At the r2SCAN+D3(BJ)-ATM level, K3TaO8 (I-42m) (+0.75% biaxial strain in the (001) plane) (remark: doubtful) shows a reciprocal of the direction-averaged inverse hole effective mass of 3.898 m_0. At the PBEsol level, zirconium orthosilicate (P321) shows a volumetric mass density of 2.491 g cm⁻³, an average nearest-neighbour interatomic distance of 1.757 Å, a lattice parameter a of 5.330 Å, a unit-cell parameter c of 9.934 Å and a Zr-site bond length averaged over the 4 nearest neighbours of 1.949 Å. Measurements on ZrSiO4 (zircon, I41/amd) find a density of 4670 kg/m³. At the PBE level, Ta3MnGa2C (Fd-3m) shows a magnetic moment per atom of 0.27 μB/atom. According to r²SCAN, TiHfGe2Si2 (C2) (on the lattice of TiTaGe2Si2) has an electronic density of states near the Fermi level (within about 0.2 eV) of 0.310 states/eV per atom. At the PBEsol level, a sheet of RuNiCl6 shows a frequency of the lowest Γ-point optical mode (negative values denote imaginary frequencies) of 116.6 cm-1. At the rev-vdW-DF2 level, Ge2SbAsTe5 (P3m1) (-0.8% uniaxial strain along [1-100]) shows a V/N of 28.7 Å3/atom. According to PBEsol, SnCd2Se2Te (P3m1) (at 1.5 GPa) has a lattice parameter a of 4.120 Å, a unit-cell parameter c of 10.01 Å, a volumetric mass density of 7.103 g cm⁻³, an average nearest-neighbour interatomic distance of 2.864 Å, a shortest center-to-vertex distance in the Se coordination polyhedron of 2.815 Å and a maximum distance from Se to its first-shell neighbors of 2.936 Å. According to PET-OMAD-S (machine-learned potential), CaAl2 (I4/mmm) has a formation energy of -0.12 eV per atom. When CaAl2 (Fd-3m) is measured, the formation enthalpy is -100 kJ/mol.